Simulation summary

LDA gives VCoGe [F-43m] a ΔE relative to P4/nmm of -359.9 meV/atom.
RPA@PBEsol predicts that CoNiCu [P3m1, #156] (remark: doubtful: it includes the strain energy of another functional's geometry) has a ΔE relative to P4/nmm of 35.95 meV/atom.
LDA gives zinc blende WC (remark: doubtful: it includes the strain energy of another functional's geometry) a ΔE relative to P4/nmm of 338.3 meV/atom.
SevenNet-0 (machine-learned potential) gives PbO [P6_3mc, #186] (remark: doubtful: it includes the strain energy of another functional's geometry) a ΔE relative to P4/nmm of 174.6 meV/atom.